Calculated properties

| Compound | Symmetry | System | Functional | Remark | Magnetic moment [μB per atom] |
|---|---|---|---|---|---|
| monoclinic PdNi₂Co₃FeMn | No. 15 | - | GGA-PBEsol | - | 1.5 |
| orthorhombic InCo₆Fe₅ | No. 71 | +1.6% biaxial strain parallel to (001), zero out-of-plane strain | r²SCAN | - | 2.1 |
| monoclinic Cu₄Ag₃Co | No. 10 | - | LDA | - | 0.2 |
| orthorhombic Ni₂SbAsO₈ | No. 44 | - | LDA | - | 0.2 |
| B2 MnNi | No. 221 | under biaxial strain of -0.5% in the (001) plane | OFR2 | - | 2.2 |
| cubic Fe₇CaO₁₂ | No. 204 | - | optPBE-vdW | not the ground state | 0.7 |
| tetragonal VLaSrO₄ | No. 107 | - | HSE | - | 0.3 |
| tetragonal CrTi₄N₄ | No. 87 | under biaxial strain of +1.2% in the (001) plane | HISS | - | 0.3 |